{"compound": "Fr2TlF5", "space_group": "P4/mmm, no. 123", "method": "r²SCAN", "heat of formation [eV atom⁻¹]": -2.5}
{"compound": "Ag4Au2Ga", "space_group": "Cmmm, no. 65", "method": "r²SCAN", "density of electronic states at εF [per eV per atom]": 0.27}